DFT results

We ran r2SCAN+rVV10 on the band of the in-plane vibration of H bonded to three Mo (mixed with the up-and-down vibration of H bonded to three Mo; the higher in wavenumber of 2 such; one mode per cell) at the reacting site after the step N2H4 → NHNH2* + H* (N2H4 dissociates at a bond to H) on half a monolayer of O in threefold-hollow sites on Mo(110), 2×1 (1.1 nm² per periodic cell) (remark: the product may have lower forms) and found that its share of the named motion in the band is 69 %.